[rev-vdW-DF2] As2Te2S [C2/m]: energy of formation = -0.1 eV per atom
[r2SCAN meta-GGA] Ca5Al2 [R-3m]: volume = 32 Å³ per atom
[HSE06 hybrid DFT] Sr3Sc4O9 [R32]: calculated band gap = 5.1 eV
[r2SCAN meta-GGA] KY2CuSe4 [Cmcm]: volume = 26 Å³ per atom